crystal; system; method; remark; E(slab with both reactants co-adsorbed) − E(slab) − ΣE(isolated molecules) [eV]; energy of reaction for infinitely separated reactants and products [eV]; reaction energy from separated reactants to separated products at the most favorable site found [eV]; ΔE (separated reactants → adsorbed products) [eV]; E(both gaseous products desorbed) − E(both adsorbed) [eV]
OH-terminated amorphous SiO2 (4.1 OH nm⁻²); "etch step (*O)Si(OH)3 + H2O(g) + NH3(g) → *OH + NH3(g) + Si(OH)4(g) (H2O breaking the last Si-O back bond, with NH3 as the proton's relay; once the site has reacted with 2 H2O), at the Si that starts bonded to O at 1.60, O at 1.61, O at 1.63 and O at 1.64 Å, whose 1.63 Å bond breaks, 1.45 nm² cell"; r2SCAN+rVV10; "not checked against measurements; one patch of a glass that a learned potential made; one site of one small amorphous model; the reference surface relaxed to a lower form; the surface is metastable, as it has a lower form"; -1.54; 0.89; 0.76; -1.22; 2.11